HISS predicts that a complex of one sulfur vacancy and 2 hydrogen atoms near the interface of amorphous SiO2 on single-layer MoS2 (1.5 Å into the monolayer MoS2 from interface 1) (remark: one site in one model; the same calculation in HSE06 missed its lab check) has a (+2/+1) charge transition level above the VBM of monolayer MoS2 of 0.30 eV, a (+1/0) charge transition level above the VBM of monolayer MoS2 of 0.99 eV and a (0/-1) charge transition level above the VBM of monolayer MoS2 of 1.25 eV.
HISS gives an O vacancy near the interface between amorphous Al2O3 and monolayer MoS2, Al2O3 on top (3.7 Å into the amorphous Al2O3 from interface 1, at a site bonded to 3 Al) (remark: one site in one model; one charge is only metastable; not converged with the cell's size; the same calculation in HSE06 missed its lab check) a (+1/0) charge transition level above the VBM of monolayer MoS2 of 2.82 eV.
HISS predicts that a near-interface Mo vacancy in the amorphous HfO2/monolayer MoS2 stack (3.1 Å into the monolayer MoS2 from interface 2, at a site bonded to 6 S) (remark: one site in one model; the carrier is trapped on other atoms nearby; not converged with the cell's size; a broken-symmetry spin state; the same calculation in HSE06 missed its lab check) has a (+2/+1) charge transition level above the VBM of monolayer MoS2 of 0.71 eV.